Calculated properties

HfGeO4 (I41/a), at 20 GPa by PBEsol (remark: doubtful) → directional harmonic mean hole mass ⟨1/mh*⟩⁻¹ 3.254 mₑ
rhombohedral BiFeO3 (R3c), +2.4% biaxial strain in the (0001) plane, other dimensions held by PBEsol (remark: doubtful) → directional harmonic mean hole mass ⟨1/mh*⟩⁻¹ 3.613 mₑ, strain-induced change in total energy 13.85 meV/atom
BaHfO6SnSr (F-43m) by SCAN (remark: doubtful) → directional harmonic mean hole mass ⟨1/mh*⟩⁻¹ 1.201 mₑ
AlB2N3 (Imm2), [010], [001] shear strain component = +1.5% by mBJ → directional harmonic mean hole mass ⟨1/mh*⟩⁻¹ 0.803 mₑ
GaO3Sc (P3m1) by PBE → directional harmonic mean hole mass ⟨1/mh*⟩⁻¹ 1.104 mₑ
C4HfSi3 (P3m1) by GFN1-xTB (tight binding) (remark: doubtful) → directional harmonic mean hole mass ⟨1/mh*⟩⁻¹ 2.362 mₑ
Ca2F8GeSn (P4mm) by r²SCAN+SOC (remark: doubtful) → directional harmonic mean hole mass ⟨1/mh*⟩⁻¹ 2.566 mₑ
Se (P3121) by PBE+D3(BJ) → directional harmonic mean hole mass ⟨1/mh*⟩⁻¹ 0.226 mₑ [measured: hole mass 1.4 m_e (trigonal, density-of-states)]
SiGe5N8 (I-4), +2% biaxial strain in the (001) plane, other dimensions held by PBE (remark: doubtful) → directional harmonic mean hole mass ⟨1/mh*⟩⁻¹ 1.539 mₑ
AlBi2FeO6 (R3), +3% biaxial strain parallel to (0001) by vdW-DF-cx (remark: not the ground state; doubtful) → directional harmonic mean hole mass ⟨1/mh*⟩⁻¹ 4.393 mₑ
KAuBrI (R3m), at 1.5 GPa by GLLB-SC (remark: doubtful) → directional harmonic mean hole mass ⟨1/mh*⟩⁻¹ 0.210 mₑ
GeLi8O8Si (Amm2), uniaxially strained by +1.6% along [010] by PBE → directional harmonic mean hole mass ⟨1/mh*⟩⁻¹ 2.588 mₑ
C5Si4Sn (Imm2), -0.5% biaxial strain parallel to (001) by LDA → directional harmonic mean hole mass ⟨1/mh*⟩⁻¹ 0.587 mₑ
BiMnS3 (C2/m) by rev-vdW-DF2 (remark: doubtful) → directional harmonic mean hole mass ⟨1/mh*⟩⁻¹ 0.745 mₑ
scandium niobate (ScNbO4) (Cmmm) by PBE → directional harmonic mean hole mass ⟨1/mh*⟩⁻¹ 2.172 mₑ
Ge5Si7 (Cm), +1% biaxial strain in the (001) plane by GFN1-xTB (tight binding) (remark: doubtful: the gap is so narrow that the bands may be inverted) → directional harmonic mean hole mass ⟨1/mh*⟩⁻¹ 0.239 mₑ
C2InNb (P63mc), (11-20) biaxial strain, ε∥ = +2.4%, ε⊥ = 0 by vdW-DF-C09 (remark: doubtful) → directional harmonic mean hole mass ⟨1/mh*⟩⁻¹ 0.822 mₑ
Ga7Te10 (R32) by r2SCAN → directional harmonic mean hole mass ⟨1/mh*⟩⁻¹ 2.088 mₑ
cubic perovskite lead metastannate by PBEsol (remark: doubtful) → directional harmonic mean hole mass ⟨1/mh*⟩⁻¹ 1.458 mₑ
InRb2ScSe4 (I-42m) by LDA → directional harmonic mean hole mass ⟨1/mh*⟩⁻¹ 1.634 mₑ
AlGa2In3Se6, two-dimensional (2D) nanosheet, under an in-plane biaxial strain of +1.2% by PBEsol → directional harmonic mean hole mass ⟨1/mh*⟩⁻¹ 3.071 mₑ, strain-induced change in total energy 2.102 meV/atom, mean normal membrane stress (tension positive) 0.907 N/m
CaHgSe3Sn (P-6), in the unit cell of CaHgGeSe3 by TASK → directional harmonic mean hole mass ⟨1/mh*⟩⁻¹ 0.836 mₑ
K2ClBr (R-3m), +0.5% biaxial strain in the (0001) plane by r²SCAN+D3(BJ) (remark: doubtful) → directional harmonic mean hole mass ⟨1/mh*⟩⁻¹ 1.774 mₑ
Hf3Se8Zr (Pmm2) by revPBE (remark: doubtful: the gap is so narrow that the bands may be inverted) → directional harmonic mean hole mass ⟨1/mh*⟩⁻¹ 0.266 mₑ